When Rh6 S5 Sb1 Sn6 in P1 (small pair separation) is calculated with r2SCAN+rVV10, the theoretical electronic gap between occupied and empty levels is 0.000 eV. When a Cu2 S4 Si1 Sr1(100) slab in I-42m (12.3 Å slab) is calculated with PET-OMAD-S (machine-learned potential), the E_surf is 0.37 J m-2.